Task: estimate the SOGGA result for TiAl3Cu12 (space group No. 42) (remark: doubtful: it includes the strain energy of another functional's geometry).
Answer: energy of mixing from TiCu3 and AlCu3 in the Pmmn structure 8.147 meV/atom